Computed values

r2SCAN predicts that Ba2Cu2Se3 [R-3m] has a magnetic moment of 0.00 μB per atom. r2SCAN+U predicts that MnInO2(BO3) [P-1] has a volume of 10.0 Å³ per atom.